Computed values

Al2GaP2As(11-20) slab (P3m1, no. 156), 3.9 Å thick film by HSE06+D3(BJ) → E_vac − E_CBM 3.43 eV
HfSnO4 (P-3m1), N substituting for O (next to 3 Sn), 1 in 16 by PBE+D3(BJ) → unit cell dimension a 3.236 Å, lattice constant c 9.127 Å, mean dopant-site bond length (CN = 3) 2.130 Å, ΔV/V (per-atom volumes) -0.041 %